## monoclinic Mg2HgSe3 (magnesium mercury selenide) [No. 9], (010)-oriented surface, 6.4 Å film
MVS results
electron affinity: 3.43 eV

## monoclinic Pt2Au3Ag2 intermetallic [No. 12], (001)-oriented surface, 17.0 Å film
DFT-r2SCAN results
density of states within about 0.2 eV of the Fermi level: 0.443 states/eV per atom

## monoclinic La8Ag2Al intermetallic [No. 12], (010)-oriented surface, 7.7 Å film
DFT-PBEsol results
remark: doubtful: the cells may differ in a second way, such as a distortion that only some of them made, so their differences needn't come from the stated change
work function: 3.04 eV

## rhombohedral Nb3WC4 (niobium tungsten carbide) [No. 166]
AM05 results
density of states within about 0.4 eV of the Fermi level: 0.382 states/eV per atom